Computed values

At the r2SCAN on HSE06 geometries level, the F–Mn complex (F(i)–Mn(Ga)) in wurtzite gallium mononitride (space group #186) (charge +1, spin 1, about Cs symmetry, nucleus: Ga with 4 N at 1.93 to 2.01 Å, 3.24 Å from the atom with the most spin, mean of 2 alike) (remark: may be spin-contaminated) shows a ⁶⁹Ga quadrupole coupling constant of 17.5 MHz and a spin density integrated over the atom's Voronoi cell of 0.009 electrons.

According to HSE06, a Sr dopant on a Ga site in beta-gallium sesquioxide (charge +1, spin 1, on the Ga site with 6 O at a mean 2.00 Å, about Cs symmetry, nucleus: Ga with 6 O at 1.93 to 2.08 Å, 4.11 Å from the atom with the most spin, mean of 2 alike) (remark: a lower, rearranged state exists) has a ⁶⁹Ga quadrupole coupling constant of 18.8 MHz, an EFG asymmetry parameter η of 0.36, a spin density integrated over the atom's Voronoi cell of 0.001 electrons, a spin-up minus spin-down s occupation in the atom's PAW sphere of -0.002 electrons and an integrated d spin density inside the atomic PAW sphere of 0.003 electrons.